At the r²SCAN level, InRhTm4 (F-43m, No. 216) shows a plasma frequency of 1.01 eV, a square root of the mean-square Fermi velocity of 1.82 ×10⁵ m/s and a ρ·λ of 96.0 ×10⁻¹⁶ Ω m².

At the r²SCAN level, Pt3RhY2Si4 (P-4m2, No. 115) shows a plasma frequency of 4.40 eV, a square root of the mean-square Fermi velocity of 5.53 ×10⁵ m/s, a ρ·λ of 14.7 ×10⁻¹⁶ Ω m², a plasma frequency along the direction where it is lowest of 3.66 eV, an ωp,max of 4.73 eV and a product of resistivity and electron mean free path along the most favourable axis of 12.6 ×10⁻¹⁶ Ω m².

At the r²SCAN level, ZnCu3Nb2 (P63/mmc, No. 194) shows a plasma frequency of 3.31 eV, a square root of the mean-square Fermi velocity of 2.84 ×10⁵ m/s, a ρ·λ of 14.6 ×10⁻¹⁶ Ω m², a plasma frequency along the direction where it is lowest of 2.94 eV, an ωp,max of 3.48 eV and a product of resistivity and electron mean free path along the most favourable axis of 12.9 ×10⁻¹⁶ Ω m².

At the r²SCAN level, Ni8FeSi2 (Immm, No. 71) shows a plasma frequency of 2.59 eV, a square root of the mean-square Fermi velocity of 2.33 ×10⁵ m/s, a ρ·λ of 20.0 ×10⁻¹⁶ Ω m², a plasma frequency along the direction where it is lowest of 2.43 eV, an ωp,max of 2.82 eV and a product of resistivity and electron mean free path along the most favourable axis of 17.1 ×10⁻¹⁶ Ω m².

At the r²SCAN level, Rh6Zr5Sc (Cmmm, No. 65) shows a plasma frequency of 5.63 eV, a square root of the mean-square Fermi velocity of 4.94 ×10⁵ m/s, a ρ·λ of 8.09 ×10⁻¹⁶ Ω m², a plasma frequency along the direction where it is lowest of 5.34 eV, an ωp,max of 5.78 eV and a product of resistivity and electron mean free path along the most favourable axis of 7.89 ×10⁻¹⁶ Ω m².

At the r²SCAN level, Nb2C (Pbcn) shows a plasma frequency of 2.65 eV, a square root of the mean-square Fermi velocity of 3.18 ×10⁵ m/s, a ρ·λ of 23.8 ×10⁻¹⁶ Ω m², a plasma frequency along the direction where it is lowest of 2.39 eV, an ωp,max of 2.84 eV and a product of resistivity and electron mean free path along the most favourable axis of 21.2 ×10⁻¹⁶ Ω m².

According to r²SCAN, CuRhSrAs2 (I-4m2, No. 119) has a plasma frequency of 4.10 eV, a square root of the mean-square Fermi velocity of 4.46 ×10⁵ m/s, a ρ·λ of 14.5 ×10⁻¹⁶ Ω m², a plasma frequency along the direction where it is lowest of 3.16 eV, an ωp,max of 4.49 eV and a product of resistivity and electron mean free path along the most favourable axis of 12.1 ×10⁻¹⁶ Ω m².

According to r²SCAN, Ti5B2As (I4/mcm, No. 140) has a plasma frequency of 2.29 eV, a square root of the mean-square Fermi velocity of 1.78 ×10⁵ m/s, a ρ·λ of 19.5 ×10⁻¹⁶ Ω m², a plasma frequency along the direction where it is lowest of 2.28 eV, an ωp,max of 2.30 eV and a product of resistivity and electron mean free path along the most favourable axis of 17.9 ×10⁻¹⁶ Ω m².

According to r²SCAN, Au5AgBa8 (I-4, No. 82) has a plasma frequency of 2.07 eV, a square root of the mean-square Fermi velocity of 2.49 ×10⁵ m/s, a ρ·λ of 31.0 ×10⁻¹⁶ Ω m², a plasma frequency along the direction where it is lowest of 2.06 eV, an ωp,max of 2.08 eV and a product of resistivity and electron mean free path along the most favourable axis of 31.0 ×10⁻¹⁶ Ω m².

At the r²SCAN level, RhMgDy4 (F-43m, No. 216) shows a plasma frequency of 1.39 eV, a square root of the mean-square Fermi velocity of 1.49 ×10⁵ m/s and a ρ·λ of 41.4 ×10⁻¹⁶ Ω m².

At the r2SCAN+rVV10 level, Rb9O2 (P21/m, No. 11) shows a plasma frequency of 1.41 eV, a square root of the mean-square Fermi velocity of 3.70 ×10⁵ m/s, a ρ·λ of 99.7 ×10⁻¹⁶ Ω m², a plasma frequency along the direction where it is lowest of 0.90 eV, an ωp,max of 1.64 eV and a product of resistivity and electron mean free path along the most favourable axis of 77.5 ×10⁻¹⁶ Ω m².

According to r²SCAN, Ti4CSb2P (P-3m1) has a plasma frequency of 2.99 eV, a square root of the mean-square Fermi velocity of 2.83 ×10⁵ m/s, a ρ·λ of 17.1 ×10⁻¹⁶ Ω m², a plasma frequency along the direction where it is lowest of 2.66 eV, an ωp,max of 3.56 eV and a product of resistivity and electron mean free path along the most favourable axis of 13.3 ×10⁻¹⁶ Ω m².

According to r²SCAN, Pt16La7 (I-42m, No. 121) has a plasma frequency of 2.41 eV, a square root of the mean-square Fermi velocity of 2.70 ×10⁵ m/s, a ρ·λ of 25.8 ×10⁻¹⁶ Ω m², a plasma frequency along the direction where it is lowest of 1.99 eV, an ωp,max of 2.59 eV and a product of resistivity and electron mean free path along the most favourable axis of 22.6 ×10⁻¹⁶ Ω m².

At the r²SCAN level, Sr2PdAu4Ga3 (P-4m2) shows a plasma frequency of 5.11 eV, a square root of the mean-square Fermi velocity of 7.45 ×10⁵ m/s, a ρ·λ of 14.4 ×10⁻¹⁶ Ω m², a plasma frequency along the direction where it is lowest of 4.10 eV, an ωp,max of 5.54 eV and a product of resistivity and electron mean free path along the most favourable axis of 12.1 ×10⁻¹⁶ Ω m².

At the r²SCAN level, InPt3Sr2Ge4 (P-4m2, No. 115) shows a plasma frequency of 4.80 eV, a square root of the mean-square Fermi velocity of 7.15 ×10⁵ m/s, a ρ·λ of 15.7 ×10⁻¹⁶ Ω m², a plasma frequency along the direction where it is lowest of 3.77 eV, an ωp,max of 5.23 eV and a product of resistivity and electron mean free path along the most favourable axis of 13.3 ×10⁻¹⁶ Ω m².

According to r²SCAN, Sn4AlZn3Sr2 (P-4m2, No. 115) has a plasma frequency of 4.58 eV, a square root of the mean-square Fermi velocity of 9.87 ×10⁵ m/s, a ρ·λ of 26.5 ×10⁻¹⁶ Ω m², a plasma frequency along the direction where it is lowest of 0.83 eV, an ωp,max of 5.58 eV and a product of resistivity and electron mean free path along the most favourable axis of 18.0 ×10⁻¹⁶ Ω m².

At the r²SCAN level, IrNbTi2 (Fm-3m, No. 225) shows a plasma frequency of 6.17 eV, a square root of the mean-square Fermi velocity of 4.57 ×10⁵ m/s and a ρ·λ of 6.52 ×10⁻¹⁶ Ω m².

According to r²SCAN, ScHfPd3 (C2/m) has a plasma frequency of 3.52 eV, a square root of the mean-square Fermi velocity of 4.25 ×10⁵ m/s, a ρ·λ of 18.6 ×10⁻¹⁶ Ω m², a plasma frequency along the direction where it is lowest of 3.09 eV, an ωp,max of 4.08 eV and a product of resistivity and electron mean free path along the most favourable axis of 14.9 ×10⁻¹⁶ Ω m².

At the r2SCAN+rVV10 level, LaMgBi2 (P4/mmm) shows a plasma frequency of 6.53 eV, a square root of the mean-square Fermi velocity of 9.59 ×10⁵ m/s, a ρ·λ of 11.4 ×10⁻¹⁶ Ω m², a plasma frequency along the direction where it is lowest of 5.21 eV, an ωp,max of 7.10 eV and a product of resistivity and electron mean free path along the most favourable axis of 9.76 ×10⁻¹⁶ Ω m².

At the r²SCAN level, HfRhPdCu (F-43m) shows a plasma frequency of 4.25 eV, a square root of the mean-square Fermi velocity of 4.43 ×10⁵ m/s and a ρ·λ of 13.7 ×10⁻¹⁶ Ω m².

According to r²SCAN, Ni15TaGe4 (P4/mmm, No. 123) has a plasma frequency of 1.94 eV, a square root of the mean-square Fermi velocity of 2.97 ×10⁵ m/s, a ρ·λ of 39.9 ×10⁻¹⁶ Ω m², a plasma frequency along the direction where it is lowest of 1.27 eV, an ωp,max of 2.20 eV and a product of resistivity and electron mean free path along the most favourable axis of 30.5 ×10⁻¹⁶ Ω m².

According to r²SCAN, La3IrGa3Ge2 (P-62m) has a plasma frequency of 2.57 eV, a square root of the mean-square Fermi velocity of 4.48 ×10⁵ m/s, a ρ·λ of 35.2 ×10⁻¹⁶ Ω m², a plasma frequency along the direction where it is lowest of 2.28 eV, an ωp,max of 3.06 eV and a product of resistivity and electron mean free path along the most favourable axis of 22.7 ×10⁻¹⁶ Ω m².

At the r2SCAN+rVV10 level, BiAgGeTe3 (P21/m, No. 11) shows a plasma frequency of 0.44 eV, a square root of the mean-square Fermi velocity of 2.33 ×10⁵ m/s, a ρ·λ of 654 ×10⁻¹⁶ Ω m², a plasma frequency along the direction where it is lowest of 0.32 eV, an ωp,max of 0.50 eV and a product of resistivity and electron mean free path along the most favourable axis of 534 ×10⁻¹⁶ Ω m².

At the r2SCAN+rVV10 level, BiBa2SbTe5 (Cmc21, No. 36) shows a plasma frequency of 0.87 eV, a square root of the mean-square Fermi velocity of 3.67 ×10⁵ m/s, a ρ·λ of 253 ×10⁻¹⁶ Ω m², a plasma frequency along the direction where it is lowest of 0.51 eV, an ωp,max of 1.05 eV and a product of resistivity and electron mean free path along the most favourable axis of 188 ×10⁻¹⁶ Ω m².